* Mg2Ni3Y3N2 in R-3m: DFT (r2SCAN) average DOS within approximately ±0.4 eV of the Fermi level 0.483 states/eV per atom
* Al8Cu3CoRu4 in Amm2: DFT (r2SCAN) average DOS within approximately ±0.4 eV of the Fermi level 0.368 states/eV per atom
* Co8WTiTa2 in P-4m2, P = 4 GPa: DFT-PBEsol average DOS within approximately ±0.4 eV of the Fermi level 1.440 states/eV per atom, spin polarization around the Fermi energy -7.36 %, maximum local spin moment 0.250 μB
* Au2AgCo3Sb6 in R-3: LDA (VWN) average DOS within approximately ±0.4 eV of the Fermi level 0.681 states/eV per atom
* ZnAg2FeO4 in P2/m, uud state: DFT (r2SCAN) average DOS within approximately ±0.4 eV of the Fermi level 0.259 states/eV per atom, spin polarization around the Fermi energy 4.68 %, maximum local spin moment 2.767 μB
* AuCo8Hf3 in R3m: DFT (r2SCAN) average DOS within approximately ±0.4 eV of the Fermi level 0.876 states/eV per atom, spin polarization around the Fermi energy -49.51 %, maximum local spin moment 1.630 μB
* Zr5Sb4 in P6_3/mcm: DFT (r2SCAN) average DOS within approximately ±0.4 eV of the Fermi level 0.563 states/eV per atom
* GaTi3N2 in P6_3/mmc, P = 2.5 GPa: r2SCAN+SOC average DOS within approximately ±0.4 eV of the Fermi level 0.462 states/eV per atom
* Pd15Nb2HfSi3 in Cmmm, uniaxial strain ε = -0.8% along [010]: hybrid DFT (HSE06) average DOS within approximately ±0.4 eV of the Fermi level 0.443 states/eV per atom
* SnIn3Au3Co in Pmm2, ferromagnetic (100) planes stacked antiferromagnetically: DFT (r2SCAN) average DOS within approximately ±0.4 eV of the Fermi level 0.436 states/eV per atom, maximum local spin moment 1.442 μB
* Ni2Ta2GeSi in Pmc2_1: DFT (r2SCAN) average DOS within approximately ±0.4 eV of the Fermi level 0.534 states/eV per atom
* TiNb2HfO8 in P2/m: DFT (LDA) average DOS within approximately ±0.4 eV of the Fermi level 0.523 states/eV per atom, spin polarization around the Fermi energy 19.69 %, maximum local spin moment 0.463 μB
* Mo6Ti7 in R-3m, biaxial ε∥ = +1.5%, (0001) plane: DFT (LDA) average DOS within approximately ±0.4 eV of the Fermi level 1.158 states/eV per atom
* Ga5Mn2Hf in I4/mmm, ferromagnetic configuration: rVV10 average DOS within approximately ±0.4 eV of the Fermi level 0.438 states/eV per atom, spin polarization around the Fermi energy -8.90 %, maximum local spin moment 2.451 μB
* Si3GeSn2 in P3m1, biaxial ε∥ = -1%, (0001) plane: mBEEF average DOS within approximately ±0.4 eV of the Fermi level 0.152 states/eV per atom
* AlGaSnBi2 in P4/nmm: hybrid DFT (HSE06) average DOS within approximately ±0.4 eV of the Fermi level 0.438 states/eV per atom
* σ-Ta2Al in P42/mnm, +3.6% biaxial strain in the (110) plane: DFT (r2SCAN) average DOS within approximately ±0.4 eV of the Fermi level 0.599 states/eV per atom, elastic strain energy 44.51 meV/atom, mean biaxial stress (tension positive) 10.88 GPa
* Al3Ti9C2N in P-3m1, biaxial ε∥ = -1.2%, (10-10) plane: DFT (r2SCAN) average DOS within approximately ±0.4 eV of the Fermi level 0.742 states/eV per atom, elastic strain energy 3.834 meV/atom, mean biaxial stress (tension positive) -3.558 GPa
* Cu4AuAg in C2/m: r2SCAN-L average DOS within approximately ±0.4 eV of the Fermi level 0.278 states/eV per atom
* Sn5Te7 in P-3m1: rev-vdW-DF2 average DOS within approximately ±0.4 eV of the Fermi level 0.560 states/eV per atom
* Sn3In3Au4 in P2/c: DFT-PBEsol average DOS within approximately ±0.4 eV of the Fermi level 0.396 states/eV per atom
* Ni3CoTi4 in P-1, P-1 ordering, 50% unlike pairs: DFT (LDA) average DOS within approximately ±0.4 eV of the Fermi level 0.893 states/eV per atom
* PtNiMg4S8 in C2/m, uniaxial strain ε = +0.8% along [100]: DFT-PBEsol (remark: doubtful: the average over energy may be far from the value at the Fermi level itself, and can even change the other way) average DOS within approximately ±0.4 eV of the Fermi level 0.352 states/eV per atom
* CoSr2B2O6 in C2/m, (001) in-plane biaxial strain of +3%, no out-of-plane cell relaxation: DFT-PBEsol average DOS within approximately ±0.4 eV of the Fermi level 0.355 states/eV per atom, spin polarization around the Fermi energy -98.62 %, maximum local spin moment 2.584 μB, elastic strain energy 21.87 meV/atom, mean biaxial stress (tension positive) 8.049 GPa